DFT results

- Co<sub>7</sub>Cu<sub>2</sub>Ag in Amm2: optPBE-vdW theoretical band gap E<sub>g</sub> 0.00 eV
- Zr<sub>2</sub>PdH<sub>2</sub>, (100)-cut slab, thickness of about 8 Å, with substitution of the outermost H by F: r²SCAN mean density of states in a window of roughly ±0.2 eV centred on E<sub>F</sub> 0.696 states/eV per atom